First-principles data

Crystal & Symmetry & Case & Theory & Remark & Result \\
\hline
Si₅C₃Ge₂ & C2 & (100) surface, 15.3 Å thick & DFT (PBE) & doubtful: the cells may differ in a second way, such as a distortion that only some of them made, so their differences needn't come from the stated change & ionization energy 4.67 eV \\
GeYSbTe₄ & - & two-dimensional structure & DFT (PBE) & - & lattice constant a 4.317 Å; height between the outermost atoms 10.77 Å \\
Mg₂AsI & R3m & (11-20) surface, 8.9 Å thick & HSE06@PBE & - & calculated smallest direct gap 2.120 eV \\
Ta₂LiNaO₆ & R32 & - & SevenNet-0 (machine-learned potential) & - & volume 11.6 Å³/atom \\
1T-SnSSe & - & two-dimensional structure, thickness of 3 layers & HSE06 hybrid DFT & doubtful & electron affinity 5.57 eV \\
geikielite (MgTiO3) & R-3 & (11-20) surface, 10.1 Å film & LDA+U & - & ionization energy 6.97 eV \\
RhLaGe₃ & I4mm & - & DFT (PBEsol) & - & density of states within about 0.4 eV of the Fermi level 0.320 states/eV per atom \\
bismuth(III) bromide & - & titanium on the bismuth site (TiBi) in a sheet, 12.5% Ti-doped & HSEsol & doubtful & calculated widest gap near the Fermi level 2.488 eV \\
Al₄GaP₅ & I-4 & (100) surface, 8.7 Å thick & PBEsol+D3(BJ) & - & electron affinity 4.92 eV \\
W2S3Se & Pm & - & vdW-DF-C09 & - & calculated band gap 0.86 eV \\
NbTaC₂ & P4/mmm & (110) surface, 8.9 Å thick & optB88-vdW & - & work function 3.85 eV \\
BiSbS₃ & Cm & two-dimensional structure, thickness of 2 layers & r²SCAN+D3(BJ) & - & calculated band gap 1.20 eV \\